DFT results

According to transition-state theory on r²SCAN+rVV10 (no better than guessing on published processes), the initial uptake of tetrakis(tert-butoxo)hafnium with no inhibitor on clean Cu(111) versus clean amorphous HfO₂ (precursor at 10 Pa) (remark: this method missed its lab check on sticking probabilities; first steps on ideal surfaces, not a film's selectivity; one patch of a glass that a learned potential made; this approach missed its lab check on selectivity; uptake on bare HfO2 may be too high) has a log₁₀ of the Cu(111)-to-bare HfO₂ uptake rate ratio at 150 °C of 0.0 and a log₁₀ of the Cu(111)-to-bare HfO₂ uptake rate ratio at 250 °C of -1.0.